First-principles data

AlN (aluminum nitride), defect pair of a Si dopant on an Al site and a Zn dopant on an Al site | r2SCAN | donor level (0/1+) above E_v: 0.08 eV
Gd3ZnO (110) (Pm-3m, #221), a half layer of Gd termination above GdZnO | r2SCAN | atom-projected moment m of the Gd atoms closest to the surface: 7.06 μ_B
Sn5(BF4)F9 (P2_1/c, #14), H at an interstitial site | r2SCAN+rVV10 with HSE06 band edges | transition level (1−/1+) above E_v: 2.73 eV | transition level (1−/1+) below E_c: 2.19 eV
Mg4TeSe2S (P-4m2, #115), N dopant on a S site, at the chemical potential limit most favorable to the defect | r2SCAN+rVV10 with HSE06 band edges (remark: further charges may be stable) | defect formation energy E^f for a mid-gap Fermi level: 1.08 eV